DFT results

Si5GeP8 (Cc)
functional: LAK
effective mass of electrons: 0.50 mₑ

BaSrHf2O6 (Cmmm)
functional: r2SCAN meta-GGA
effective mass of electrons: 0.49 mₑ

LaNbO4 (lanthanum niobate) (P-4m2, no. 115)
functional: r2SCAN meta-GGA
remark: doubtful
effective mass of electrons: 0.72 mₑ

NaH6SeO6F (R3, no. 146)
functional: DFT (PBE)
effective mass of electrons: 0.90 mₑ

TlPbI3 (Pm-3m), at 6 GPa
functional: PW91
effective mass of electrons: 0.05 mₑ

LaBi2FeO6 (R3, no. 146), 5 GPa
functional: r2SCAN meta-GGA
remark: doubtful
effective mass of electrons: 3.94 mₑ

Ga4TeSeS2, atomically thin sheet
functional: PBEsol+D3(BJ)
remark: doubtful
effective mass of electrons: 0.43 mₑ

Cs3LuCl3Br3 (R3m), at 1 GPa
functional: DFT (PBEsol)
effective mass of electrons: 0.39 mₑ

ordered Ge0.25Si0.75 (Cm, no. 8), uniaxial strain ε = -2% along [001]
functional: DFT (PBE)
effective mass of electrons: 0.26 mₑ

ordered Ge0.5Sn0.5O (P4mm, no. 99)
functional: rev-vdW-DF2
effective mass of electrons: 0.29 mₑ

ordered Sn0.125Si0.875C (Cm, no. 8), +0.5% (001) biaxial strain
functional: DFT (PBEsol)
effective mass of electrons: 0.29 mₑ

WO3 (P4/nmm), +2.25% uniaxial strain along [001]
functional: r²SCAN+rVV10
remark: doubtful
effective mass of electrons: 0.26 mₑ
experimental value: unstrained WO3 (P21/c): electron mass = 0.9 m_e (298 K, approximate value)

ordered Sn0.5Ge0.5S (Pmn21, no. 31)
functional: rVV10
effective mass of electrons: 0.35 mₑ

Ge2ZrTiO6 (P4mm)
functional: DFT (PBE)
effective mass of electrons: 0.45 mₑ

Zn2Cd2HgSe5 (P3m1, no. 156)
functional: RPBE
remark: doubtful: the gap is so narrow that the bands may be inverted
effective mass of electrons: 0.05 mₑ

BaZnOSe (Pm, no. 6), -1.5% (001) biaxial strain
functional: PW91
effective mass of electrons: 0.36 mₑ

ordered AlP0.6As0.4 (R3m, no. 160), +4.5% (0001) biaxial strain
functional: DFT (PBEsol)
effective mass of electrons: 0.33 mₑ

α-silicon nitride, +3% biaxial (11-20) strain at constant perpendicular cell length
functional: DFT (PBEsol)
effective mass of electrons: 0.40 mₑ
experimental value: Si3N4 (amorphous): electron mass = 0.5 m_e (film, approximate value)

Zr2TiGeO8 (Cm, no. 8), +3% (100) biaxial strain
functional: TPSS
effective mass of electrons: 1.30 mₑ

In2GaScN4 (I-4, no. 82)
functional: DFT (PBEsol)
effective mass of electrons: 0.27 mₑ

LaInTe3 (P3m1)
functional: PBE+D3(BJ)
effective mass of electrons: 0.39 mₑ

AgAlTe2 (silver aluminium telluride) (I-42d, no. 122), +0.75% (001) biaxial strain
functional: DFT-LDA
effective mass of electrons: 0.09 mₑ

W2MoO9 (Cmmm, no. 65), -1.5% (010) biaxial strain
functional: DFT (PBEsol)
remark: doubtful: the gap is so narrow that the bands may be inverted
effective mass of electrons: 0.22 mₑ

ordered Ge0.25Si0.75O2 (C2/m, no. 12), -0.5% (100) biaxial strain
functional: DFT (PBE)
effective mass of electrons: 0.42 mₑ